Computed values

rev-vdW-DF2 gives TiCp(OMe)3 adsorbed on bare Cu(111) (molecularly adsorbed at 1.14 per nm²) a length of the shortest adsorbate-to-surface O-Cu bond of 2.23 Å.